rev-vdW-DF2 gives Ru(cyclo[C(CH$_2$CH$_2$)CHCHCHCH])* on Al/Ru-terminated RuAl(110) a q$_{ads}$ (Bader) of -0.65 e, a Δφ on adsorption at 1.01 nm² per adsorbate of -1.01 eV and a maximum harmonic vibrational wavenumber of the adsorbate of 3157 1/cm.

r²SCAN+rVV10 gives GeH$_4$ on the (101) surface of α-cristobalite SiO$_2$ carrying 4.9 F atoms per nm² (coverage 0.61 per nm², intact) an adsorbate net charge from Bader analysis of 0.02 e and a vacuum level shift ΔE$_{vac}$ due to adsorption of -0.06 eV.

rev-vdW-DF2 gives N2 adsorbed on Ir(111) precovered with 7.8 Cl per nm² (1.03 nm² cell) (remark: the layer rearranges into a higher form than its reference, and a lower one may exist; the search may have missed a lower arrangement of the layer) a q$_{ads}$ (Bader) of -0.11 e, an adsorbate-induced work function change of -0.04 eV and a maximum harmonic vibrational wavenumber of the adsorbate of 2189 1/cm.

rev-vdW-DF2 gives SiH$_3$CH$_3$ adsorbate on CoSi$_2$(111) (Si termination) precovered with acetylacetonate at 3.4 nm⁻² (1.49 nm² cell, acac: acetylacetonate) (remark: the surface itself rearranges; the layer has a lower arrangement that the search missed) a q$_{ads}$ (Bader) of 0.00 e, an adsorbate-induced work function change of -0.09 eV and a maximum harmonic vibrational wavenumber of the adsorbate of 3024 1/cm.

r²SCAN+rVV10 predicts that atomic N adsorbed on bare anatase TiO2(001) (coverage 0.78 per nm²) (remark: the real surface's reconstruction is left out; the surface is metastable, as it has a lower form; a bond of the surface opens) has an adsorbate net charge from Bader analysis of -0.32 e, a vacuum level shift ΔE$_{vac}$ due to adsorption of 0.17 eV and an adsorbate magnetic moment, Hirshfeld spin analysis, magnitude of 0.49 μB.

rev-vdW-DF2 predicts that atomic I adsorbate on Si-terminated NbSi$_2$(10$\bar{1}$2) with a preadsorbed I density of 5.2 per nm² (1.53 nm² cell) has a q$_{ads}$ (Bader) of -0.44 e, an adsorbate-induced work function change of 0.13 eV and a maximum harmonic vibrational wavenumber of the adsorbate of 121 1/cm.

r²SCAN+rVV10 gives CH3CH2SH on clean Re(0001) (coverage 0.95 per nm², intact) (remark: at best metastable, as a reacted form is lower in r2SCAN+rVV10) an adsorbate net charge from Bader analysis of -0.11 e and a work function shift upon adsorption of -1.10 eV.

r²SCAN+rVV10 predicts that O2 adsorbed on bare IrO2(110) (coverage 0.83 per nm², intact) (remark: the program warned about an electronic state; the thin slab distorts) has an adsorbate net charge from Bader analysis of -0.58 e, a work function shift upon adsorption of 0.36 eV and an adsorbate magnetic moment, Hirshfeld spin analysis, magnitude of 0.50 μB.